| Formula | Symmetry | System | Method | Remark | Result |
|---|---|---|---|---|---|
| *CH3CHO → *CH3CO + *H on the Ni/Si-terminated NiSi(111) facet | - | - | rev-vdW-DF2 | not checked against measurements | ΔE_r (each adsorbed species calculated separately) -0.13 eV |
| gas-phase abstraction reaction of WCl6 with SiCl3 to give WCl5 and SiCl4 | - | - | ωB97M-V//ωB97X-D3(BJ) | this method missed its lab check on transition metals' reaction enthalpies; strong spin-orbit coupling is left out | molar reaction enthalpy Δ_rH at T = 298 K -273.2 kJ mol⁻¹; Gibbs free energy of reaction at 100 °C and 1 bar -274.2 kJ mol⁻¹; Gibbs free energy of reaction at 200 °C and 1 bar -274.3 kJ mol⁻¹; Gibbs free energy of reaction at 300 °C and 1 bar -274.4 kJ mol⁻¹; Gibbs free energy of reaction at 400 °C and 1 bar -274.4 kJ mol⁻¹ |
| Ruddlesden-Popper Sr2TiO4 with 2 Al for Ti and 1 O vacancy in 4 formula units | - | lowest arrangement found, stress-free, space group Cmmm, the ideal Ruddlesden-Popper cell's axes a ≤ b, single domain at 0 K and fixed strain | DFT (LDA) | the same calculation in r2SCAN+rVV10 missed its lab check | ε_r along a between E = −1 and +1 MV/cm 38.2; P_ind along a at 1 MV/cm 3.30 μC/cm²; energy-storage density W at E = 1 MV/cm (E ∥ a) 1.64 J/cm³ |
| Cl-terminated Si(100)-(2×1) (initially one Cl per dimer atom) with 5.1 Cl atoms per nm² replaced by F | - | recoil ejection of F from the surface, fluorine at a depth of 0.42 Å from the slab's highest atom, attached through 1 F–Si bond, recoiling perpendicularly outward, 0 K, 1.18 nm² cell | DFT-r2SCAN | this method missed its lab check on differences between elements' cohesive energies | unrelaxed removal energy of neutral F (all atoms fixed) 5.72 eV |
| rutile-based superlattice of TiO2 and ZrO2 layered parallel to the (001) plane | - | 1 and 1 cation planes in turn, stress-free, space group Cmc21 | r2SCAN+rVV10 | not checked against measurements | effective coordination number of Ti 4.9; maximum displacement of titanium atoms from their ideal sites 0.24 angstrom; maximum displacement of oxygen atoms from their ideal sites 0.08 angstrom |
| 4H-SiC (P63mc) with a substitutional In concentration of 1.3×10²¹/cm³ (2.78% of C lattice sites) | - | charge-neutral periodic doping, hexagonal site bonded to 4 silicon atoms, cell fixed to the undoped r2SCAN lattice, dopant site symmetry 3m, no spin-orbit interaction | TASK on r2SCAN geometries | not checked against measurements; another form is close in energy, and other methods may prefer it | computed mean energy of the lowest majority-spin impurity band in the gap (above the valence band edge) 1.19 eV; computed bottom of the lowest majority-spin impurity band in the gap (above the valence band edge) 0.98 eV; computed top of the lowest majority-spin impurity band in the gap (above the valence band edge) 1.28 eV; electron filling of the lowest-lying majority-spin impurity band within the bandgap 100 %; share on In of the lowest majority-spin impurity band in the gap 33 %; share on In's neighbors of the lowest majority-spin impurity band in the gap 27 % |
| α-Al2O3 | R-3c, #167 | Li_Al defect, q = -2, defect density 1×10²⁰ cm⁻³, RTA at 300 K, without phonon-carrier scattering | HSE06 (partly with r2SCAN force constants) + T-matrix and Boltzmann transport | the same calculation in r2SCAN missed its lab check on dopants that give free carriers; the defect's scattering is probably a little low | phonon frequency at 50% cumulative lattice thermal conductivity 4.5 THz; MFP below which phonons contribute 50% of the lattice thermal conductivity 61 nm |
| hydroxylated monoclinic HfO2(-111), with 2.3 terminal OH and 2.3 bridging OH per nm² | - | surface Hf atom (bonded to 6 O, and to O of the adsorbate; 1.7 Å below the adsorbate-free surface's top heavy atom) beside adsorbed atomic O, coverage 0.76 per nm² | r2SCAN+rVV10 | - | length of the shortest hafnium–oxygen bond 2.02 angstrom; maximum bond distance r_max(Hf–O) 2.27 angstrom; interatomic distance of the Hf-O bond (substrate to adsorbate) 2.12 angstrom |
| wurtzite GaN with Si on 6.25% of the cation sites and compensating vacancies on 2.08% of the cation sites | - | stress-free, one quasi-random Ga44Si3N48 cell | r2SCAN+rVV10 | - | mean Z*_⊥(Ga), perpendicular to c 2.64 e; average Born effective charge of Ga, ∥ c 2.77 e; mean Z*_⊥(Si), perpendicular to c 3.15 e; average Born effective charge of Si, ∥ c 3.18 e; mean Z*_⊥(N), perpendicular to c -2.62 e; average Born effective charge of N, ∥ c -2.74 e |
| gas-phase reaction C6H5NH2 + SiH(NH2)3 → H2 + Si(NH2)3(NHC6H5) | - | second reactant: a molecular model of a hydride on nitride; surface modeled: silicon nitride | ωB97M-V//ωB97X-D3(BJ) | - | κ_Eckart (highest TS, 100 °C) 4.2; κ_Eckart (highest TS, 200 °C) 2.2; κ_Eckart (highest TS, 300 °C) 1.7; κ_Eckart (highest TS, 400 °C) 1.4 |
| a-InZnO (In:Zn = 2:1) | - | O atom (neighbours In at 2.10 Å (which has 6 O), In at 2.10 Å (6 O), Zn at 2.14 Å (5 O), In at 2.18 Å (4 O); 2.84 Å from the defect) at an O vacancy holding one H (charge 0; as H on metal; the missing O was bonded to 2 In and 1 Zn; nearest metals In at 2.0 Å, In at 2.0 Å, Zn at 3.0 Å, Zn at 3.3 Å and In at 3.7 Å) | HSE06 on r2SCAN geometries | a learned potential made the glass; it may ionize in a larger cell; this form is never the stable one in HSE06 | integrated s spin density within the atom's PAW sphere 0.009 electrons; p component of the local spin magnetization in the PAW sphere 0.066 electrons |
| O-site N dopant in amorphous InGaZnO (In/Ga/Zn = 2/3/1) | - | fourfold O site in the pristine host, with Ga at 1.98 Å and In at 2.14, 2.20 and 2.28 Å | HSE06 (relaxed in HSE06) | a learned potential made the glass; not checked against measurements, and a related check on crystals missed; one site in one model | effective two-electron correlation energy (U_eff) -1.24 eV |
| gaseous ZrOBr | - | name: bromooxozirconium | CCSD(T)//ωB97X-D3(BJ) | not checked against measurements | IP_vert 7.15 eV; adiabatic ionization energy 7.12 eV; adiabatic EA 1.75 eV; anion vertical detachment energy 1.78 eV |
| gas-phase dissociative ionization e⁻ + nBu → nPr⁺ (rearranged) + CH2 + 2 e⁻ | - | parent molecule: butyl radical | B2GP-PLYP-D3(BJ)//ωB97X-D3(BJ) | not checked against measurements | thermodynamic threshold (T = 0 K) 11.31 eV |
| amorphous SiO2 with 4.1 OH per nm² | - | bis(cyclopentadienyl)ruthenium adsorbed on a full inhibitor layer of (dimethylamino)trimethylsilane (bound by SiMe3(NMe2) + H* → SiC3H9* + C2H7N; 2.8 per nm²), 1.45 nm² cell, gas at 10 Pa | transition-state theory on r2SCAN+rVV10 | not checked against measurements; one patch of a glass that a learned potential made; the slab has a lower form; with estimated vibrations | lg θ_eq for molecular adsorption at 250 °C, with no reactions considered -8.0 |
| gaseous BCl3(NCMe) | - | name: (acetonitrile)trichloroboron | ωB97X-D3(BJ) | - | net atomic charge of boron in the Hirshfeld scheme 0.10 e; charge on each chlorine atom by Hirshfeld partitioning -0.16 e; Hirshfeld charge on the acetonitrile ligand 0.39 e |